LiGdAg7Hg16Ga7S32 in P-42m
functional: DFT (r2SCAN)
incompressibility: 57 GPa

Rb2PaTaO6 in P63/mmc
functional: DFT (r2SCAN)
enthalpy of formation: -3.09 eV/atom

RbCu6O8 in Pmmm
functional: DFT (r2SCAN)
modulus of rigidity: 20 GPa
Young's modulus of elasticity: 54 GPa

Pd4Se(112) surface in P-421c
functional: DFT (r2SCAN)
r²SCAN adsorption energy E_ads of molecularly adsorbed CH4: -0.14 eV

ZnGeMoO6(001) surface in P-421m
functional: the study of adsorption in HSE06+D4 (starting from r2SCAN's structures)
HSE06-D4 adsorption energy of OH: 2.86 eV

W3Re in Cmmm
functional: DFT (r2SCAN)
mean atomic volume: 15.6 Å³ per atom

Ta3Be2Si in Cmcm, face: (0 1 0)
functional: DFT (r2SCAN)
surface energy γ of the (010) face with its energetically favored termination: 2.70 J/m2
WF of the (010) termination with the lowest surface energy: 4.59 eV

CdSiAs2 in P-4m2
functional: r2SCAN+rVV10
incompressibility: 69 GPa

Al7Cr3Te14 in R-3
functional: r2SCAN+rVV10
remark: the magnetic order is undecided
maximum local moment m_max: 3.55 Bohr magnetons
saturation magnetic polarisation Js: 0.18 T
Fermi-level spin polarization magnitude: 100 %
energy by which FM order is favored over the best competing order: 1 meV per magnetic atom

Sc2C in P-3m1, dilute O dopant
functional: DFT (r2SCAN)
solution energy of O on the C site: -6.86 eV
solution energy of O on the C site at saturation: 0.13 eV
volume change per O atom substituting for C: -7.7 Å^3

PtZn3(112) surface in I4/mmm
functional: DFT (r2SCAN)
energy of hydrogen adsorption with the regularized-restored SCAN (r²SCAN) functional: -0.26 eV

Zr3GaC2Bi in P3m1
functional: DFT (r2SCAN)
enthalpy of formation: -0.72 eV/atom